When the hafnium titanium copper silicide HfTi2Cu4Si4 [Imm2] is calculated with r2SCAN meta-GGA, the V/N is 13.9 Å³/atom.